Computed values

La2Ni2O12PbRu2Sr in R3, No. 146 (temperature: 1600) was studied in PET-OMat corrected by r2SCAN, by classical dynamics, where its mean αL (300–1600 K) from MD with a DFT-corrected interatomic potential equals 13.6 ppm/°C.